DFT results

HfZrO₄ (HZO) [No. 125] | DFT (r2SCAN) | volume per atom 11.0 Å³/atom
Mo₄S₇Se [No. 8] | PET-MAD-S 1.6+D3(BJ) (machine-learned potential) | volume per atom 18.2 Å³/atom
CuFeZr2O6 [R3] | DFT (PBE) | volume per atom 12.0 Å³/atom
Hf₃Co₃GeSi₂ [No. 174] | MACE-MPA-0 (machine-learned potential) | volume per atom 14.8 Å³/atom